Calculated properties

We ran r2SCAN meta-GGA on interstitial O near the interface of amorphous HfO2 on amorphous In2O3 (6.9 Å into the amorphous In2O3 from interface 1, bonded to 2 O at charge +2, bonded to 4 In at charge -2) (remark: one site in one model; one charge is only metastable; the glass itself may hold the carrier; its depth differs with its charge; the same calculation in HSE06 missed its lab check) and found that its transition level above valence band of amorphous In2O3 (0/-1) is 1.45 eV.